- c-Si, indium–nickel defect pair (In(Si)–Niᵢ), total magnetic moment 1 μB for q = 0 and 0 μB for q = -1, metastable configuration at q = 0: DD-r2SCAN + one-dimensional multiphonon theory with HSE06 coupling (remark: depends on the cell's size; from an extrapolated curve; other routes probably dominate; such values missed their lab check badly, and real capture can be far faster) direct NMP hole capture cross section, 300 K, charge state -1 2.4e-17 cm²
- antiferrodistortive O₃SrTi, cobalt substitutional on titanium (Co(Ti)), spin state with total moment 4 μB for defect charge -1 and 3 μB for defect charge -2: DD-r2SCAN + one-dimensional multiphonon theory with HSE06 coupling (remark: a real capture probably passes through an excited state; depends on the cell's size; may include a distortion of the host itself; from an extrapolated curve; other routes probably dominate; such values missed their lab check badly, and real capture can be far faster) direct NMP hole capture cross section, 300 K, charge state -2 1.9e-17 cm²
- β-N₄Si₃, silicon–hydrogen defect pair (Si(N)–Hᵢ), N site in a shell of 3 Si, mean radius 1.74 Å, charge states +1 and 0 with net moments of 1 μB and 0 μB respectively: HISS + one-dimensional multiphonon theory with HSE06 coupling (remark: one charge is never the lowest (negative U); from an extrapolated curve; such values missed their lab check badly, and real capture can be far faster) direct NMP hole capture cross section, 300 K, charge state 0 3.6e-16 cm²
- monoclinic GaInO₄Zn (space group P2/m, no. 10), nitrogen–hydrogen defect pair (N(O)–Hᵢ), cation-ordered structure, O site coordinated by 2 Ga + 2 Zn, average distance 2.03 Å, total magnetic moment 1 μB for q = +3 and 0 μB for q = +2, metastable configuration for q = +2: r2SCAN + one-dimensional multiphonon theory with HSE06 coupling (remark: one charge is never the lowest (negative U); the pair isn't bound at some charges; one charge would lose its carrier to a band; from an extrapolated curve; other routes probably dominate; depends on where the coupling is taken; such values missed their lab check badly, and real capture can be far faster) direct NMP electron capture cross section, 300 K, charge state +3 1.6e-15 cm²
- orthorhombic N₂OSi₂ (space group Cmc2₁, no. 36), fluorine substitutional on oxygen (F(O)), spin state with total moment 0 μB for defect charge +1 and 1 μB for defect charge 0: HSE06 + one-dimensional multiphonon theory (remark: one charge is never the lowest (negative U); one vibration describes it poorly; from an extrapolated curve; other routes probably dominate; such values missed their lab check badly, and real capture can be far faster) direct NMP electron capture cross section, 300 K, charge state +1 1.8e-15 cm², direct NMP electron capture cross section, 150 K, charge state +1 1.2e-16 cm², direct NMP electron capture cross section, 450 K, charge state +1 6.9e-15 cm², electron trapping coefficient at room temperature via direct multiphonon emission, trap charge state +1 prior to capture 3.1e-08 cm³/s, local Arrhenius activation energy of the electron-capture cross-section σn at about 300 K, trap charge +1 before capture 0.10 eV
- bixbyite In2O3 (space group Ia-3), Cd on In's site, on the In site with 6 O neighbours at a mean 2.19 Å, net spin 2 μB at charge +1 and 1 μB at charge 0: HSE06 + one-dimensional multiphonon theory (remark: the same atoms are lower as another defect; the host also self-traps holes; such values missed their lab check badly, and real capture can be far faster) direct NMP hole capture cross section, 300 K, charge state 0 5.1e-16 cm², direct NMP hole capture cross section, 150 K, charge state 0 8.1e-16 cm², direct NMP hole capture cross section, 450 K, charge state 0 3.8e-16 cm², direct multiphonon hole capture coefficient at room temperature for the defect in charge state 0 2.7e-09 cm³/s, Ea(σp) near 300 K, q = 0 before capture -0.02 eV
- 4H-CSi (space group P6₃mc, no. 186), ruthenium interstitial (Ruᵢ), total magnetic moment 1 μB for q = +1 and 0 μB for q = 0, metastable configuration at q = 0: HISS + one-dimensional multiphonon theory with HSE06 coupling (remark: one charge is never the lowest (negative U); a lower electronic state was found; near or past the s-wave limit, so it only shows fast capture; such values missed their lab check badly, and real capture can be far faster) direct NMP electron capture cross section, 300 K, charge state +1 1.6e-13 cm²
- wurtzite GaN (space group P6₃mc, no. 186), sulfur–hydrogen defect pair (S(N)–Hᵢ), total magnetic moment 1 μB for q = +1 and 0 μB for q = 0, metastable configuration at q = +1: r2SCAN + one-dimensional multiphonon theory with HSE06 coupling (remark: one charge is never the lowest (negative U); the pair isn't bound at some charges; other routes probably dominate; such values missed their lab check badly, and real capture can be far faster) direct NMP electron capture cross section, 300 K, charge state +1 2.7e-14 cm²
- wurtzite AlN (space group P6₃mc, no. 186), zinc–vacancy defect pair (Zn(Al)–v(N)), spin state with total moment 1 μB for defect charge -1 and 0 μB for defect charge -2: DD-r2SCAN + one-dimensional multiphonon theory with HSE06 coupling (remark: a lower electronic state was found; such values missed their lab check badly, and real capture can be far faster) direct NMP electron capture cross section, 300 K, charge state -1 3.9e-18 cm²
- monoclinic HfO2 (space group P21/c), S on O's site next to interstitial H, on the O site with 3 Hf neighbours at a mean 2.08 Å, net spin 1 μB at charge 0 and 0 μB at charge -1: DD-r2SCAN + one-dimensional multiphonon theory with HSE06 coupling (remark: one charge is never the lowest (negative U); from an extrapolated curve; depends on where the coupling is taken; such values missed their lab check badly, and real capture can be far faster) direct NMP electron capture cross section, 300 K, charge state 0 1.1e-17 cm²
- HfZrO4 (space group Pc), Y on Zr's site next to interstitial H, net spin 1 μB at charge -1 and 0 μB at charge -2, in a metastable form at charge -1: DD-r2SCAN + one-dimensional multiphonon theory with HSE06 coupling (remark: one charge is never the lowest (negative U); such values missed their lab check badly, and real capture can be far faster) direct NMP electron capture cross section, 300 K, charge state -1 4e-19 cm²
- rutile SnO2 (space group P42/mnm), Co on Sn's site, net spin 1 μB at charge 0 and 2 μB at charge -1, in a metastable form at charge -1: r2SCAN + one-dimensional multiphonon theory with HSE06 coupling (remark: a lower electronic state was found; such values missed their lab check badly, and real capture can be far faster) direct NMP electron capture cross section, 300 K, charge state 0 5e-17 cm²